DFT results

r2SCAN and r2SCAN+rVV10 predicts that MgHgCd2S4 (I-42m) (remark: signs depend on the cell's orientation) has a r63 (ionic) of -3.16 pm/V and a r41 (ionic) of -1.85 pm/V.
r2SCAN and r2SCAN+rVV10 gives tetragonal Al2GeTe4 (I-4, #82) (remark: signs depend on the cell's orientation) a r51 (ionic) of -0.76 pm/V, a r41 (ionic) of -1.52 pm/V, a r13 (ionic) of -0.29 pm/V and a r63 (ionic) of 0.48 pm/V.
r2SCAN predicts that monoclinic LaYO2(O2) (Cm, #8) (remark: signs depend on the cell's orientation) has a r13 (ionic) of 0.59 pm/V, a r53 (ionic) of -0.50 pm/V, a r21 (ionic) of -0.97 pm/V, a r62 (ionic) of -0.82 pm/V, a r31 (ionic) of -0.31 pm/V and a r42 (ionic) of -0.53 pm/V.
r2SCAN and r2SCAN+rVV10 predicts that tetragonal AgZn2InTe4 (I-42m, #121) (remark: signs depend on the cell's orientation) has a r63 (ionic) of -0.36 pm/V and a r41 (ionic) of -0.39 pm/V.